Computed values

PBEsol gives In5P4As (R-3m) a formation energy of -0.04 eV atom⁻¹.

PET-MAD-S 1.6 (machine-learned potential) predicts that Sr2PtZn (Amm2) has a formation energy of -0.66 eV atom⁻¹.

r2SCAN predicts that CdZn2STe2 (C222) has a formation energy of -0.47 eV atom⁻¹.

MACE-MPA-0 (machine-learned potential) gives Cu2ReCo3Si3 (Amm2) (remark: doubtful: it relaxed to a cell whose proportions differ from the given one's by over 8%) a formation energy of -0.22 eV atom⁻¹.

HSE06 predicts that Ba2TiMnSe6 (P-3m1) (remark: doubtful: it includes the strain energy of another functional's geometry) has a formation energy of -1.42 eV atom⁻¹.

r2SCAN gives Fe12Ga3Ge (Imm2) (remark: doubtful: it includes the strain energy of another functional's geometry) a formation energy of -0.08 eV atom⁻¹.

r²SCAN+D3(BJ) gives Ba2Mg6In (C2/m) a formation energy of -0.13 eV atom⁻¹.

r2SCAN gives LaAg8Zn4 (I4/mmm) a formation energy of -0.16 eV atom⁻¹.

PBEsol predicts that Hf2Zr3N5 (I4/mmm) has a formation energy of -1.91 eV atom⁻¹.

HSE06 predicts that Ga6AsP4Sb (P1) has a formation energy of -0.29 eV atom⁻¹.

HSE06 gives YPtAg2 (I4/mmm) (remark: doubtful: it includes the strain energy of another functional's geometry) a formation energy of -0.64 eV atom⁻¹.

SG4 gives Ti6TeSe (Pm-3) a formation energy of -0.45 eV atom⁻¹.

PBEsol gives Mg3RhAg2 (P-3m1) a formation energy of -0.31 eV atom⁻¹.

r²SCAN+SOC predicts that Hf4SiC2 (Cmcm) (remark: doubtful: it includes the strain energy of another functional's geometry) has a formation energy of -0.93 eV atom⁻¹.

HSE06 predicts that PbBi2S4 (R-3m) (remark: doubtful: it includes the strain energy of another functional's geometry) has a formation energy of -0.38 eV atom⁻¹.

r2SCAN gives BeAg2I4 (I-42m) a formation energy of -0.60 eV atom⁻¹.

AM05 predicts that Sn6Se5 (C2/m) (remark: doubtful: it includes the strain energy of another functional's geometry) has a formation energy of -0.31 eV atom⁻¹.

PET-OMat-S (machine-learned potential) predicts that Cu2InAlSe4 (I-42m) has a formation energy of -0.53 eV atom⁻¹.

r²SCAN+SOC gives Hf2CSb (P63/mmc) (remark: doubtful: it includes the strain energy of another functional's geometry) a formation energy of -0.86 eV atom⁻¹.

HSE06 predicts that SnGeTe2 (Cm) (remark: doubtful: it includes the strain energy of another functional's geometry) has a formation energy of -0.14 eV atom⁻¹.

PET-OMat-S (machine-learned potential) predicts that CsScS2 (R3m) has a formation energy of -1.68 eV atom⁻¹.

OFR2 predicts that Ca8Pd3Au3Zn2 (Fmm2) (remark: doubtful: it includes the strain energy of another functional's geometry) has a formation energy of -0.61 eV atom⁻¹.

r²SCAN+D3(BJ) gives a sheet of PtSSe (C2/m) (1 layer) a formation energy of -0.38 eV atom⁻¹.

LDA gives scheelite-type BaWO4 (I41/a) (remark: doubtful: it includes the strain energy of another functional's geometry) a formation energy of -2.95 eV atom⁻¹. Measurements on it find a formation enthalpy of -402 kcal/mol, or -2.91 eV/atom (298 K).